Calculated properties

Pd4FeMn3 (P4/mmm, tetragonal) | rVV10 (remark: not the ground state; without LO-TO splitting) | ω_max(Γ): 227 cm-1
GaInB2N4 (P3m1, trigonal) | PBEsol (remark: without LO-TO splitting) | ω_max(Γ): 1144 cm-1
Cu10Ni5Ti (Cmmm, orthorhombic) | EAM (force field) (remark: without LO-TO splitting) | ω_max(Γ): 343 cm-1
Mo5Ti3 (P4/mmm, tetragonal) | PET-OMat-S (machine-learned potential) (remark: without LO-TO splitting) | ω_max(Γ): 265 cm-1
ScCuS2O8 (C2/m) | MACE-MPA-0 (machine-learned potential) (remark: doubtful: it relaxed to a cell whose proportions differ from the given one's by over 8%; without LO-TO splitting) | ω_max(Γ): 1144 cm-1
C28H20F4N6 (P21/m, monoclinic) | r2SCAN+D3(BJ) (remark: doubtful: the cell isn't fully relaxed; without LO-TO splitting) | ω_max(Γ): 3518 cm-1
LuAuTe2 (R-3m) | PET-MAD-S 1.6 (machine-learned potential) (remark: without LO-TO splitting) | ω_max(Γ): 136 cm-1
Pt9CoW2 (P4/mmm, tetragonal) | PET-OMat-S (machine-learned potential) (remark: without LO-TO splitting) | ω_max(Γ): 175 cm-1
nickeline (NiAs) (P63/mmc, hexagonal), (10-10)-plane biaxial strain: -1.5% | r2SCAN (remark: without LO-TO splitting) | ω_max(Γ): 303 cm-1
RhNi3Pd2 (P4/mmm) | MACE-MPA-0 (machine-learned potential) (remark: without LO-TO splitting) | ω_max(Γ): 223 cm-1
Co2Mg2Ge (P4/mbm, tetragonal) | r2SCAN (remark: doubtful; without LO-TO splitting) | ω_max(Γ): 330 cm-1
InPdCaGe (R3m, rhombohedral) | PET-MAD-S 1.6 (machine-learned potential) (remark: without LO-TO splitting) | ω_max(Γ): 199 cm-1
HgFe5 (Cmmm, orthorhombic) | MACE-MPA-0 (machine-learned potential) (remark: without LO-TO splitting) | ω_max(Γ): 274 cm-1
AlZnHf2 (P4/mmm, tetragonal) | PBEsol (remark: without LO-TO splitting) | ω_max(Γ): 289 cm-1
TaZn3 (I4/mmm) | MACE-MPA-0 (machine-learned potential) (remark: without LO-TO splitting) | ω_max(Γ): 206 cm-1
Mo5Ti2 (C2/m, monoclinic) | EAM (force field) (remark: without LO-TO splitting) | ω_max(Γ): 292 cm-1
Y3Sb2Se (Immm, orthorhombic) | PBEsol (remark: without LO-TO splitting) | ω_max(Γ): 198 cm-1
C14H10Cl4FeO2S7 (P-1) | rVV10 (remark: without LO-TO splitting) | ω_max(Γ): 3095 cm-1
AlIrNbLi (F-43m, cubic) | PET-OMat-S+D3(BJ) (machine-learned potential) (remark: without LO-TO splitting) | ω_max(Γ): 458 cm-1
Te2AsPCl2 (Cm, monoclinic) | rVV10 (remark: without LO-TO splitting) | ω_max(Γ): 305 cm-1
Sr5Ge3O8 (I4mm) | SevenNet-0 (machine-learned potential) (remark: without LO-TO splitting) | ω_max(Γ): 467 cm-1
PdCo7 (Imm2, orthorhombic) | EAM (force field) (remark: without LO-TO splitting) | ω_max(Γ): 311 cm-1
PtCo2Fe9 (P4/mmm, tetragonal) | LDA (remark: without LO-TO splitting) | ω_max(Γ): 323 cm-1
FeZr5 (C2/m, monoclinic) | EAM (force field) (remark: without LO-TO splitting) | ω_max(Γ): 230 cm-1